## Ru in P6_3/mmc, no. 194, Cu solute atom at the (0001) surface, (01-19) vicinal, no reconstruction, step B (close-packed, triangular microfacet), alternating A/B steps, average terrace width 10.5 Å, first-layer Cu_Ru at mid-terrace, 1 Cu/8.1 Å of step
PBEsol results
remark: converged only to about 0.04 eV
change in work function (Φ − Φ_clean): 0.00 eV

## Cu in Fm-3m, no. 225, Mo solute atom at the (111) surface, vicinal (332) face without reconstruction, 11.7 Å terraces separated by close-packed B ledges (triangular microfacets), one Mo solute per 7.6 Å of ledge, incorporated in place of an edge Cu atom
PBEsol results
remark: converged only to about 0.04 eV
change in work function (Φ − Φ_clean): -0.04 eV